Calculated properties

formula & symmetry & functional & calculated direct band gap [eV] \\
\hline
LiO2Ta & #194 & hybrid DFT (HSE06) & 2.71 \\